First-principles data

HSE06 on r²SCAN geometries gives an O atom (bonded to 1 In, 1 Ga and 2 Zn; 3.14 Å from the defect) at an O vacancy (charge +2; the missing O was bonded to 1 In and 3 Zn; nearest metals Zn at 2.0 Å, Zn at 2.1 Å, In at 2.3 Å, Zn at 2.6 Å and In at 3.2 Å) in amorphous InGaZnO4 (remark: such values missed their lab check; a learned potential made the glass) a NQCC C_Q for ¹⁷O of -2.28 MHz.

PBEsol ΔSCF on r²SCAN geometries predicts that silver incorporated on the zirconium sublattice (Ag_Zr) in monoclinic ZrO2 [P21/c] (charge -1, atom: O with 3 Zr at 2.05 to 2.18 Å, 3.0 Å from the defect) (remark: such values missed their lab check) has an O 1s binding energy shift with respect to the corresponding site in the pristine bulk of -0.88 eV and an O 1s core-level shift with respect to the site-averaged pristine bulk value of -0.65 eV.

PBEsol gives the (3 2 2) Mo surface [Im-3m] (unreconstructed, vicinal to (211)) (remark: not checked against measurements) an E_surf of 3.39 J/m². Measurements on Mo (Im-3m) find a mean surface energy of 2.6 J/m².

HSE06 predicts that an O atom (bonded to 2 Si at 1.60 to 1.61 Å with an angle of 150°; 2.4 Å from the defect's centre; 6.4 Å into the amorphous SiO2 from the interface) at an O vacancy (charge 0; 5.9 Å into the amorphous SiO2 from the interface) in a stack of a-Al2O3/a-SiO2 stack (remark: one small model of the interface) has a ground-state IAO charge of O of -0.92 e.

PBEsol on rescaled r²SCAN geometries gives a freestanding [100]-oriented nanowire, 0.64 nm in diameter, of Rh [Fm-3m] (9 atoms per repeat) (remark: this method missed its lab check on elements' work functions) a workfunction ϕ of 4.60 eV.

transition-state theory on r²SCAN+rVV10 gives the reaction MoCp2H2 → MoH(C5H5)2* + H* (MoCp2H2 = bis(cyclopentadienyl)dihydridomolybdenum) on bare Co(0001) slab (0.84 nm² cell, gas at 10 Pa) (remark: this method missed its lab check on sticking probabilities) a log10 of the backward rate constant (s⁻¹) at 250 °C of 9.5 and a log10 γ (γ = reaction probability per collision) at 250 °C of 0.0.

DD-RSH-CAM gives phosphorus incorporated on the hafnium sublattice (P_Hf) in ordered Hf0.5Zr0.5O2 [P-1] (an ordered alloy) (remark: this method missed its lab check) a most positive thermodynamically stable charge state of 1 e and a q_min (lowest stable charge state) of -1 e.

PBEsol ΔSCF on r²SCAN+rVV10 geometries predicts that an N atom (bonded to 2 O) of intact adsorbed NO2 on Cu(111) (clean surface) (coverage 1.14 per nm²) has a N 1s BE (vs. EF, one-point calibration to experiment) of 400.62 eV.

PBEsol ΔSCF on r²SCAN+rVV10 geometries predicts that an F atom (bonded to Si, and to W of the surface; F-Si 1.84 Å, F-surface W 2.12 Å; one of 2 alike) of intact adsorbed SiF4 on W(110) (clean surface) (coverage 0.88 per nm²) (remark: its lab check passed, but had no case like this; partly dissociated, with a bond stretched by over 18%; at best metastable, as a reacted form is lower) has a F 1s BE (vs. EF, one-point calibration to experiment) of 684.84 eV.

r²SCAN+rVV10 predicts that a surface N atom (bonded to H and Si, and to Si of the adsorbate; donating an H bond to N; level with the adsorbate-free surface's top heavy atom) beside the adsorbed product of the step N-H* + Si(OEt)4 → N-Si(OEt)3* + EtOH on (0001) surface of β-Si3N4 with NH2 and NH coverages of 6.0 and 6.0 nm⁻² (coverage 0.67 per nm²) (remark: the product may have lower forms) has a d(N–H) of 1.02 angstrom, a d(N–Si) of 1.73 angstrom, a surface–adsorbate N–Si bond length of 1.69 angstrom and a H···N hydrogen-bond length (as donor) of 1.99 angstrom.

r²SCAN + Boltzmann transport with a constant mean free path gives BaPdAs [P-6m2] (r2SCAN structure) (remark: this method missed its lab check; without dispersion, so weakly bound layers or chains may lie too far apart; so anisotropic that a polycrystal's value can lie far from the mean) an ordinary low-field Hall coefficient RH for B ∥ a at 295 K (negative for electrons) of 8.36 ×10⁻¹⁰ m³/C, a low-field ordinary RH (295 K, H ∥ c) of 5.24 ×10⁻¹⁰ m³/C and an orientationally averaged weak-field ordinary Hall coefficient at 295 K of 7.32 ×10⁻¹⁰ m³/C.

r²SCAN-D4//ωB97X-D3(BJ) gives the reaction Mo(O)H2(g) → MoH2(g) + O(g) (remark: not checked against measurements) a dissociation energy at 0 K of 6.45 eV.